{"formula": "CaYCuGa", "sg": "F-43m", "xc": "DFT-PBEsol", "formation energy [eV per atom]": -0.3}
{"formula": "ScAuSn", "sg": "P6₃mc, hexagonal", "xc": "DFT-HSE06", "remark": "doubtful: it includes the strain energy of another functional's geometry", "formation energy [eV per atom]": -0.8}
{"formula": "BaAuGe", "sg": "P-6m2, hexagonal", "xc": "OFR2", "formation energy [eV per atom]": -0.7}
{"formula": "W3Ir", "sg": "Pm-3n", "xc": "DFT-HSE06", "formation energy [eV per atom]": 0.0}
{"formula": "PtAlPb", "sg": "F-43m, cubic", "xc": "PET-OMAD-S (machine-learned potential)", "formation energy [eV per atom]": -0.3}
{"formula": "V₄MgC₂Sb", "sg": "P-6m2, hexagonal", "xc": "DFT (LDA)", "remark": "doubtful: it includes the strain energy of another functional's geometry", "formation energy [eV per atom]": -0.3}
{"formula": "YGaAl₃N₅", "sg": "Imm2, orthorhombic", "xc": "DFT (LDA)", "formation energy [eV per atom]": -1.5}
{"formula": "GaAlP₂", "sg": "P-4m2, tetragonal", "xc": "mBEEF", "formation energy [eV per atom]": -0.6}
{"formula": "Sr2In2PAs", "sg": "P-6m2", "xc": "PET-OMat-S (machine-learned potential)", "formation energy [eV per atom]": -0.5}
{"formula": "ZrNb₂N₃", "sg": "R32, rhombohedral", "xc": "rev-vdW-DF2", "remark": "doubtful: it includes the strain energy of another functional's geometry", "formation energy [eV per atom]": -1.5}
{"formula": "Mg4Cu3Ga", "sg": "P4/mmm", "xc": "DFT-HSE06", "formation energy [eV per atom]": -0.1}
{"formula": "Nb2MoRu4Cu", "sg": "P4/mmm", "xc": "DFT-HSE06", "formation energy [eV per atom]": -0.2}